Calculated properties

monoclinic Cu-In compound Cu₁₀In₇ (space group C2/m, #12), (010) facet | r²SCAN | work function 4.39 eV
tetragonal TlY₅Te₄ (thallium yttrium telluride) (space group I4/m, #87), (110) facet | r²SCAN | work function 2.83 eV